First-principles data

[HSE06] orthorhombic Mg3MoW2Rh6 intermetallic in Cmmm: average DOS within approximately ±0.4 eV of the Fermi level = 0.457 states/eV per atom, maximum zone-centre phonon frequency ω_max of the modelled cell = 342.2 cm⁻¹, formation energy referenced to the P4/mmm phases of MgWRh2 and MgMoRh2 = -4.880 meV per atom